{"compound": "W4Mo3C7", "space_group": "P-6m2", "method": "PET-MAD-S 1.6 (machine-learned potential)", "bulk modulus [GPa]": 309}
{"compound": "RbK2Nb3O9", "space_group": "P3m1", "method": "SevenNet-0+D3(BJ) (machine-learned potential)", "bulk modulus [GPa]": 119}